Computed values

According to r2SCAN+U shifted to the HSE06 gap, Ba6Co5O15 (space group #1) has a calculated onset above band gap of 0.20 eV, an onset of direct absorption at 10 per μm of 2.83 eV, a direct absorption at 589 nm of 0.00 per μm and an efficiency of an ideal solar cell 0.5 μm thick by direct absorption of 8.6 %.
At the r2SCAN+rVV10 shifted to the HSE06 gap level, C22H26O4 (space group #2) shows a calculated onset above band gap of 0.00 eV, an onset of direct absorption at 10 per μm of 3.60 eV, a direct absorption at 589 nm of 0.00 per μm and an efficiency of an ideal solar cell 0.5 μm thick by direct absorption of 0.9 %.
According to r2SCAN+U shifted to the HSE06 gap, MnP4O12 (space group C2/c) has a calculated onset above band gap of 0.15 eV, an onset of direct absorption at 10 per μm of 3.78 eV, a direct absorption at 589 nm of 0.87 per μm and an efficiency of an ideal solar cell 0.5 μm thick by direct absorption of 14.3 %.
At the r2SCAN shifted to the HSE06 gap level, Ca2AgRh3O8 (space group #160) shows a calculated onset above band gap of 0.00 eV, an onset of direct absorption at 10 per μm of 0.91 eV, a direct absorption at 589 nm of 5.1 per μm and an efficiency of an ideal solar cell 0.5 μm thick by direct absorption of 26.9 %.
At the r2SCAN+rVV10 shifted to the HSE06 gap level, BeAl2Po4 (space group #82) shows a calculated onset above band gap of 0.06 eV, an onset of direct absorption at 10 per μm of 2.54 eV, a direct absorption at 589 nm of 3.5 per μm and an efficiency of an ideal solar cell 0.5 μm thick by direct absorption of 27.6 %.
According to r2SCAN+rVV10 shifted to the HSE06 gap, CsRbSiTeSe2 (space group C2/m) has a calculated onset above band gap of 0.48 eV, an onset of direct absorption at 10 per μm of 3.80 eV, a direct absorption at 589 nm of 0.00 per μm and an efficiency of an ideal solar cell 0.5 μm thick by direct absorption of 3.8 %.
At the r2SCAN+rVV10 shifted to the HSE06 gap level, Cs2Ag2UTe4 (space group C2/m) shows a calculated onset above band gap of 0.46 eV, an onset of direct absorption at 10 per μm of 2.15 eV, a direct absorption at 589 nm of 7.5 per μm and an efficiency of an ideal solar cell 0.5 μm thick by direct absorption of 20.3 %.
At the r2SCAN+rVV10 shifted to the HSE06 gap level, K3BeZr6Cl15 (space group #15) shows a calculated onset above band gap of 0.06 eV, an onset of direct absorption at 10 per μm of 2.66 eV, a direct absorption at 589 nm of 0.055 per μm and an efficiency of an ideal solar cell 0.5 μm thick by direct absorption of 19.8 %.